Calculated properties

Compound	Case	Functional	net dipole moment [D]
gaseous SiHMe(OEt)	name: ethoxohydrido(methyl)silicon	ωB97M-V without VV10//ωB97X-D3(BJ)	0.52